Simulation summary

1. Ag₃SbS₂Se₂ (C2), S-site Te (Te(S)), on 1 of 8 sublattice sites: DFT-r2SCAN substitution energy 0.41 eV
2. Sr2LaTaO6 (P21/c), Ba substituting for La, 1 in 4: DFT-PBEsol substitution energy 4.30 eV
3. Li₃RhH₄ (Cmcm), Rh-site Pt (Pt(Rh)), on 1 of 8 sublattice sites: PET-OMat-S (machine-learned potential) (remark: doubtful: the cell isn't fully relaxed) substitution energy -0.50 eV
4. stannite CZGeS (I-42m), Cu-site Ga (Ga(Cu)), on 1 of 10 sublattice sites: DFT-PBEsol substitution energy 1.20 eV
5. YScN₂ (R3m), N-site Si (Si(N)) (site 8 of 8), on 1 of 24 sublattice sites: r²SCAN+D3(BJ)-ATM (remark: doubtful: it includes the strain energy of another functional's geometry) substitution energy 6.55 eV
6. Hf₃ZrC₂ (R-3m), Hf-site vanadium, on 1 of 12 sublattice sites: BEEF-vdW (remark: doubtful: it includes the strain energy of another functional's geometry) substitution energy 0.93 eV
7. YPdZn₄ (F-43m), Y-site Ta (Ta(Y)), on 1 of 4 sublattice sites: OFR2 (remark: doubtful: it includes the strain energy of another functional's geometry) substitution energy 2.00 eV
8. Y₅Ge₃C (P6₃/mcm), Ge-site As (As(Ge)), on 1 of 12 sublattice sites: DFT-HSE06 (remark: doubtful: it includes the strain energy of another functional's geometry) substitution energy -1.43 eV